Calculated properties

orthorhombic Ti3ZnAl2 (No. 65) | DFT-LDA | average volume per atom: 15.0 Å3/atom